Q: What does PBE0-D3(BJ) give for gaseous V(NtBu)H3?
A: The V-L bond length (L bound through N) is 1.585 Å, the V-L bond length (L bound through H) is 1.640 Å, the IAO atomic charge at the V center is 0.97 e and the QTAIM atomic charge q(V) at the central atom is 1.74 e.

Q: What does ωB97X-D3(BJ) give for gaseous V(NH2)4⁻ (triplet, anion of: tetraamidovanadium)?
A: The distance between the central V atom and a coordinating N atom is 1.970 Å, the smallest N–V–N bond angle is 100 ° and the θ_max(N–V–N) is 131 °.

Q: What does PBE0-D3(BJ) give for gaseous V(NH2)4?
A: The V-L bond length (L bound through N) is 1.847 Å, the IAO atomic charge at the V center is 1.38 e and the QTAIM atomic charge q(V) at the central atom is 2.02 e.

Q: What does ωB97X-D3(BJ) give for gaseous V(NMe2)2⁺ (triplet, cation of: bis(dimethylamido)vanadium)?
A: The distance between the central V atom and a coordinating N atom is 1.785 Å and the N-V-N bond angle is 115 °.